Calculated properties

An isolated B impurity in Hf5TaC4 (space group C2/m) was studied in DFT (r2SCAN), where its E_sol(B_C) equals -1.52 eV, its C-site substitutional solution enthalpy of B at solute saturation equals 0.33 eV and its change in supercell volume on replacing one carbon atom with boron equals 2.9 Å³.
Within DFT (r2SCAN), an isolated B impurity in Zr5NbC5 (space group C2/m) is found to have an E_sol(B_C) of -0.80 eV, a C-site substitutional solution enthalpy of B at solute saturation of 0.70 eV and a change in supercell volume on replacing one carbon atom with boron of 3.0 Å³.
An isolated B impurity in ZrNb5C5 (space group C2/m) was studied in DFT (r2SCAN), where its E_sol(B_C) equals -0.80 eV, its C-site substitutional solution enthalpy of B at solute saturation equals 0.61 eV and its change in supercell volume on replacing one carbon atom with boron equals 2.5 Å³.
An isolated B impurity in hexagonal WC (space group P-6m2) was studied in DFT (r2SCAN), where its E_sol(B_C) equals 0.39 eV, its C-site substitutional solution enthalpy of B at solute saturation equals 1.15 eV and its change in supercell volume on replacing one carbon atom with boron equals 1.8 Å³.
Within DFT (r2SCAN), a dilute B solute in V5Ga2C3 (space group R-3m) is found to have an E_sol(B_C) of -0.05 eV, a C-site substitutional solution enthalpy of B at solute saturation of 0.89 eV and a change in supercell volume on replacing one carbon atom with boron of 1.8 Å³.